First-principles data

We ran r2SCAN meta-GGA on Ba_Na in NaH (I4/mmm) ((001)-oriented, in-plane biaxial strain of +1%, 1 of 16 sites doped) (remark: doubtful) and found that its total spin magnetic moment of the cell is 1 μB.
We ran HSE06@PBE on the (100) surface of MgTaNbO6 (P42nm) (9.5 Å film) and found that its calculated band-gap energy is 4.8 eV.
When Se_Pt[0] (next to 4 S and 2 Se) in Pt₄S₄Se₃Te (P1) (24-atom supercell) is calculated with DFT (PBEsol) (remark: doubtful: the average over energy may be far from the value at the Fermi level itself, and can even change the other way), the electronic density of states near the Fermi level (within about 0.4 eV) is 0.264 states/eV per atom.
When a GeSnC₂(112̄0) slab (R3m) (3.4-Å-thick slab) is calculated with DFT (PBE), the mean NN distance is 1.757 Å, the extent of the slab's atomic coordinates along the surface normal is 2.419 Å and the shortest interatomic distance d_min is 1.316 Å.